First-principles data

* β-Si3N4(0001) surface with 6.0 NH2 groups and 6.0 NH groups per nm², etch step (*N)2(*NH)Si(CF3) + HF(g) + H2O(g) → (*N)2SiF(CF3) + *NH2 + H2O(g) (HF breaking the Si-N back bond (to *NH), with H2O as the proton's relay), periodic slab with a lateral area of 1.50 nm²: RPBE//r2SCAN+rVV10 (remark: not checked against measurements; a proton is already shared or passed in the adsorbed state) ΔE_ads of the co-adsorbed reactant pair (negative if favorable) -0.73 eV
* amorphous phase of In-Ga-Zn-O with 2:1:3 cation stoichiometry, O atom (neighbours Zn at 1.90 Å (which has 4 O), Ga at 1.92 Å (4 O), Zn at 1.96 Å (4 O), In at 2.27 Å (6 O); 2.8 Å from the defect) at an O vacancy (charge +2; the missing O was bonded to 2 In and 1 Zn; nearest metals Zn at 2.4 Å, Zn at 2.6 Å, In at 2.7 Å, In at 3.0 Å and In at 3.1 Å): LAK ΔSCF on r2SCAN geometries (remark: not checked against measurements; a learned potential made the glass; without the cell's charged background, about 0.2 eV higher per unit of positive charge) O 1s BE shift vs. mean O BE of the defect-free film 0.73 eV
* reaction RuCl* → Ru* + Cl* on Ru/Si-terminated CsCl-type RuSi(110) precovered with 14.4 Si per nm², simulation cell of 0.97 nm² in the surface plane: optB88-vdW//rev-vdW-DF2 (remark: this method puts whole depositions too far uphill; an adsorbed state may be short-lived; the surface itself rearranges) reaction energy with each species adsorbed separately -0.32 eV
* (101) face of α-cristobalite (SiO2) bearing 4.9 single silanols (≡Si–OH) per square nanometre, reaction O-W(NtBu)2(NMe2)* → O-WH(NtBu)2* + MeN=CH2 (β-hydride elimination; following O-H* + W(NtBu)2(NMe2)2 → O-W(NtBu)2(NMe2)* + HNMe2; the grafted W is bonded to one O of the surface), periodic cell with a 1.63 nm² cross section: r2SCAN+rVV10 zero-point correction to the activation barrier -0.13 eV, zero-point contribution to the reaction energy, products at infinite separation -0.18 eV
* gas-phase reaction between ZrCl4 and GeH3 yielding ZrCl3 and GeH3Cl by abstraction: transition-state theory with Eckart tunneling on r2SCAN-D4//ωB97X-D3(BJ) (remark: not checked against measurements) log₁₀ of the rate coefficient in cm³ molecule⁻¹ s⁻¹ at 100 °C in the high-pressure limit -20.8, log₁₀ of the rate coefficient in cm³ molecule⁻¹ s⁻¹ at 200 °C in the high-pressure limit -19.1, log₁₀ of the rate coefficient in cm³ molecule⁻¹ s⁻¹ at 300 °C in the high-pressure limit -18.0, log₁₀ of the rate coefficient in cm³ molecule⁻¹ s⁻¹ at 400 °C in the high-pressure limit -17.2
* the gas-phase abstraction Cu(hfac)(cod) + OH → Cu(cyclo[CH2CH2CHCHCH2CHCHCH])(hfac) + H2O, cod: 1,5-cyclooctadiene, hfac: hexafluoroacetylacetonate: ωB97M-V//ωB97X-D3(BJ) (remark: this method missed its lab check on activation energies) activation enthalpy at 298 K relative to the separated reactants on the doublet surface -54.9 kJ/mol
* the reaction AlH3(N(CH3)3)* → AlH2(N(CH3)3)* + H* on Mo(110) precovered with 14.3 Al per nm², 1.12 nm² cell: optB88-vdW//rev-vdW-DF2 (remark: the same calculation in rev-vdW-DF2 missed its lab check on clean surfaces' barriers) E_TS − E_IS, with the adsorbed reactant as initial state 0.31 eV, E_a,app (from the gas-phase reactant) -1.33 eV, ΔE_TS relative to the clean surface (gas-phase reference for both) 2.00 eV
* gallium(III) antimonide, Sb-on-Ga antisite defect, charge 0, atom: Ga with 4 Sb at 2.65 Å, 4.4 Å from the defect: r2SCAN ΔSCF (remark: such values missed their lab check, which had only other elements; one k-point can split like atoms by about 0.3 eV) ΔE_B(Ga 2p) relative to the perfect crystal 0.07 eV, initial-state component of the gallium 2p XPS chemical shift, referenced to the defect-free host 0.09 eV, final-state contribution to the Ga 2p core-level shift relative to the perfect crystal -0.02 eV
* beta-Ga2O3 (space group C2/m), N on O's site next to interstitial Li, charge 0, on the O site with 4 Ga at 1.87 to 2.07 Å: DFT-r2SCAN (remark: such values missed their lab check) initial-state chemical shift of the oxygen 1s binding energy for one atom 4.1 Å from the centre of the defect, referenced to the perfect lattice -0.19 eV
* reaction Ni(tmeda)Cl2* → Ni(CH3N(CH3)CH2CHN(CH3)CH3)Cl2* + H* on Al/Ni-terminated NiAl(110) precovered with 3.0 CH3CH(CH2)CH3 per nm², 1.64 nm² cell, tmeda: tetramethylethylenediamine: rev-vdW-DF2 (remark: the layer rearranges into a higher form than its reference, and a lower one may exist) C-H bond length in the transition state (breaking bond) 2.04 Å, magnitude of the imaginary vibrational wavenumber at the saddle point, slab kept rigid 339 1/cm, net charge on the adsorbate at the saddle point (Bader partitioning) -0.57 e, ZPE(TS) − ZPE(reactant state) -0.23 eV
* molybdenite (moly disulfide) (space group No. 194), complex formed by a P-for-S substitution and a C-for-S substitution, 2H polytype, at the measured lattice, charge -1, C3v symmetry, local vibrational mode: the 2nd highest of 2: DFT-r2SCAN harm. freq. 538 1/cm, harmonic vibrational wavenumber after ¹²C → ¹³C isotopic substitution of the defect's C 522 1/cm
* atomic F adsorbed on Si-terminated tetragonal WSi2(112) precovered with 16.9 F per nm², 1.24 nm² cell: r2SCAN+rVV10//rev-vdW-DF2 (remark: the same calculation in rev-vdW-DF2 missed its lab check on clean surfaces; the surface itself rearranges; the layer rearranges into a lower form than its reference; the layer has a lower arrangement that the search missed; may include a further rebuilding of the surface) surface binding energy of the adsorbate, E_b (negative if bound) -4.66 eV, E_ads − E_ads(clean surface), positive if weaker 0.95 eV